Computed values

formula; space group; system; functional; computed widest gap near the Fermi level [eV]; computed gap between filled and empty levels [eV]
Ba3CaGe2O8; P-3m1; selenium on the oxygen site (2-fold site), site fraction 1/16; SOGGA11; 4.088; 4.088